compound & space group & system & method & remark & m$_e$* [m0] \\
\hline
GeH$_3$Cl (chlorogermane) & No. 36 & in the SiH$_3$Cl lattice & r2SCAN+rVV10 & - & 0.58 \\
Cd$_5$BeS$_2$Te$_4$ & No. 156 & - & HSE06 & - & 0.15 \\
Ga2AlP3 & Cm & -1% biaxial strain in the (010) plane & PBEsol & doubtful & 0.32 \\
Si$_2$CN$_4$ & No. 41 & - & r2SCAN & - & 0.99 \\
Y2CBrCl & Cm & Cm order & GLLB-SC & doubtful & 0.62 \\
Li$_5$PTe & No. 123 & in the Li$_5$PSe lattice & PBEsol & - & 0.43 \\
C$_{20}$H$_{16}$Br$_2$ & No. 2 & - & r2SCAN+rVV10 & - & 1.52 \\
C$_4$H$_5$N$_3$Se & No. 2 & - & GLLB-SC & - & 2.50 \\
Cs$_2$N$_3$Br & No. 127 & - & PBEsol & - & 0.69 \\
Sn$_2$Ba$_7$Li$_2$P$_{12}$O$_{40}$ & No. 2 & - & PBEsol & - & 2.27 \\
B8P6SbAs & Amm2 & -3.6% uniaxial strain along [001] & GLLB-SC & - & 0.29 \\
BaNb2O6 & Pmma & - & r2SCAN & - & 0.65 \\